Compound, Symmetry, System, Functional, Remark, Result
MnFePd2Ni4, Pm, "Pt substituting for Pd (site 2 of 4), 12.5% Pt", AM05, -, average DOS within approximately ±0.4 eV of the Fermi level 0.861 states/eV per atom; spin polarization near the Fermi level -21.48 %; net spin magnetic moment per cell 38.45 μB; largest local spin magnetic moment μ_spin 3.533 μB
Ta3W2Mo, Cmmm, "(010)-oriented surface, film thickness 13.6 Å", HSE06, -, calculated energy gap 0.00 eV
TiMnSb, P4/nmm, "(100)-oriented surface, film thickness 6.1 Å", PBEsol+DMFT, -, highest long-lived on-site d-electron moment in the paramagnetic (PM) phase 1.550 μB; largest instantaneous d-shell moment m_inst 2.414 μB; ratio of the quasiparticle effective mass to the band mass 2.236
CoPtNi2, I4/mmm, "(100)-oriented surface, film thickness 3.6 Å", PBEsol+SOC, -, average DOS within approximately ±0.2 eV of the Fermi level 1.601 states/eV per atom; largest local spin magnetic moment μ_spin 1.980 μB; maximum absolute local orbital moment 0.097 μB
ordered CdS0.6Te0.4, R3m, "(11-20)-oriented surface, film thickness 6.4 Å", HSE06, -, valence band maximum below the vacuum level 6.03 eV
wolframite-type InVO4, P2/c, "Ti substituting for In, 1 in 4", LDA, doubtful: it includes the strain energy of another functional's geometry, substitution energy -4.01 eV
Ti3InAl2, P4/mmm, "Mo substituting for Ti (next to 8 Al and 4 Ti), 1 in 12", PBEsol+DMFT, -, highest long-lived on-site d-electron moment in the paramagnetic (PM) phase 0.343 μB; largest instantaneous d-shell moment m_inst 1.739 μB
ZrAg5, C2/m, -, EAM (force field), -, G_VRH 23.35 GPa; modulus of elasticity (Hill average) 64.77 GPa; Hill-averaged Poisson ratio 0.387; polycrystalline P-wave velocity 3.618 km/s; polycrystalline transverse sound velocity 1.554 km/s; elastic Debye temperature θD 199.3 K
MgCd4Zn3S8, Pm, "In substituting for Cd (site 3 of 4), 1 in 8", r2SCAN, -, substitution energy 1.11 eV
TiPd2In, Fm-3m, "(110)-oriented surface, film thickness 6.7 Å", HISS+SOC, -, calculated energy gap 0.00 eV
ZrTaCo4, F-43m, "V_Co^×, 24-atom supercell", PBEsol, -, average DOS within approximately ±0.4 eV of the Fermi level 1.344 states/eV per atom; net spin magnetic moment per cell 0.000 μB; largest local spin magnetic moment μ_spin 0.000 μB
RuAl12, Im-3, "(001)-oriented surface, film thickness 3.7 Å", r2SCAN, doubtful, average DOS within approximately ±0.2 eV of the Fermi level 0.422 states/eV per atom
LaZn3Si, I4mm, "V_Zn^× (4-fold site), 25-atom supercell", r2SCAN, -, average DOS within approximately ±0.4 eV of the Fermi level 0.315 states/eV per atom
Mn3Co2Pt2Ni5, Pm, "neutral Mn vacancy (next to 2 Co, 9 Ni and 1 Pt), 24-atom cell", r2SCAN, -, average DOS within approximately ±0.4 eV of the Fermi level 0.707 states/eV per atom; spin polarization near the Fermi level -47.53 %; net spin magnetic moment per cell 34.89 μB; largest local spin magnetic moment μ_spin 3.802 μB
Sr4P2ClBr, P2/m, "Ag substituting for Sr (next to 1 Br, 2 Cl and 3 P), 1 in 16", HSE06, -, calculated largest energy gap near the Fermi level 1.690 eV; calculated energy of the lowest unoccupied state relative to the highest occupied state 0.026 eV; net spin magnetic moment per cell 1 μB; largest local spin magnetic moment μ_spin 0.189 μB
K2H2SSe, P-1, -, MS-B86bl, -, heat of formation -0.74 eV atom⁻¹
Hf3Zr2C4N, R-3m, "neutral C vacancy (next to 6 Hf), 30-atom cell", r²SCAN+D3(BJ)-ATM+SOC, -, average DOS within approximately ±0.4 eV of the Fermi level 0.199 states/eV per atom
AgAsO3, R-3, "(10-11)-oriented surface, film thickness 12.4 Å", PBEsol, -, E_surf 0.51 J m-2
Sc3Al2N5, R-3m, "S substituting for N (site 3 of 3), 1 in 20", PBEsol, -, calculated largest energy gap near the Fermi level 0.420 eV; calculated energy of the lowest unoccupied state relative to the highest occupied state 0.000 eV
ordered Cd0.375Zn0.625S0.625Se0.375, Pm, -, r²SCAN+rVV10, -, calculated largest energy gap near the Fermi level 1.563 eV; calculated energy of the lowest unoccupied state relative to the highest occupied state 1.563 eV
ordered In0.5Ga0.5As0.25Sb0.75, Amm2, "V_As^×, 32-atom supercell, elemental reference states", r2SCAN, -, formation energy E_f 2.67 eV
Mg5Rh4In, P4/mmm, -, BEEF-vdW, -, average DOS within approximately ±0.2 eV of the Fermi level 0.484 states/eV per atom
Ni4AgPdSn8, C2/m, -, LDA, -, average DOS within approximately ±0.4 eV of the Fermi level 0.376 states/eV per atom
FeCl3, P1, "Te_Cl (site 3 of 6), site fraction 1/24", r2SCAN, -, net spin magnetic moment per cell 1 μB; largest local spin magnetic moment μ_spin 3.807 μB